NiRuCl₆ (R3), double counting: following, kelvin: 600 by PBEsol+DMFT at 600 K -> magnetic-ion contribution to the states at the poorer edge of that gap 72 %
Tl₂Ti₂O₇ (Fd-3m) by HSE06 with spin-orbit coupling -> ΔEg (smallest vertical gap minus band gap, HSE06 with SOC) 0.30 eV, spin–orbit lowering of the HSE06 gap Eg -0.01 eV
Ca2GaSnN3 (P21/c) by r2SCAN meta-GGA -> formation energy per atom -0.71 eV atom⁻¹
Y2Zr2O7 (Amm2) by r2SCAN meta-GGA -> elastic shear modulus 71 GPa, elastic modulus 190 GPa
Bi₂Mn₂O₃Se₂ (I4/mmm) by r2SCAN meta-GGA -> elastic shear modulus 38 GPa, elastic modulus 99 GPa
SrCaSc₂O₅ (C2/m) by r2SCAN meta-GGA -> net magnetic moment μ 0.00 μ_B/atom
KCuWS4 (I-4) by HSE06 hybrid DFT -> calculated minimum direct band gap 2.91 eV
SrScZrN₃ (P2/c) by r2SCAN meta-GGA -> net magnetic moment μ 0.00 μ_B/atom